Compound; Symmetry; Functional; Remark; Enthalpy of formation [eV/atom]
TiSiC2; P3m1; optB88-vdW; doubtful: it includes the strain energy of another functional's geometry; -0.2